Calculated properties

crystal, symmetry, functional, remark, ΔH_mix relative to GaIn3N4 (Cm) and GaSc3N4 (Cm) [meV per atom]
GaSc2InN4, "P1, triclinic", revPBE, doubtful: it includes the strain energy of another functional's geometry, 37.51